According to rev-vdW-DF2, a sheet of ordered In0.5Ga0.5Se (biaxial in-plane strain ε = -1.5%) has a harmonic mean of the directional hole effective masses of 0.321 mₑ.
When CdS (P63mc) is measured, the bulk modulus is 62.7 GPa (wurtzite). At the PET-OMat-S (machine-learned potential) level, greenockite (CdS) shows a B_0 of 53 GPa.
According to optB88-vdW, Ag2TaNbO6 (#148) (uniaxial strain ε = +1% along [0001]) has a harmonic mean of the directional hole effective masses of 1.724 mₑ.
At the DFT-PBEsol level, Cs2PdC2 (#164) shows a lowest zone-center optical phonon frequency (negative if imaginary) of 26.75 cm-1, a mean high-frequency relative permittivity of 5.392 and a polarization-averaged long-wavelength refractive index of 2.322.
At the DFT-PBE level, ScCu2InO4 (#164) shows a ΔH_f of -1.76 eV per atom.
According to HSE06@PBE, a sheet of Sb2Se2Te (biaxial in-plane strain ε = +3%) has a calculated band gap of 1.02 eV.
According to DFT-PBEsol, Fe3GaO (Pm-3m) has a magnetic moment per atom of 1.05 Bohr magnetons per atom.
At the rSCAN level, TiNiSi2 (P4/mmm) (+2.4% uniaxial strain along [001], other dimensions held) shows a density of electronic states g(E) within roughly 0.2 eV on either side of the Fermi level of 0.471 states/eV per atom and an average electron speed at the Fermi level of 4.399 10⁵ m/s.